DFT results

r2SCAN+U gives CrY₂SbO₇ (Imma) (calculated at 600 K) a lattice thermal conductivity along the a axis within a single 100 nm grain of 1.9 W/mK, a b-axis κ_ph within one 100 nm crystallite of 2.1 W/mK and a κ_L along c in a single 100 nm grain of 1.8 W/mK.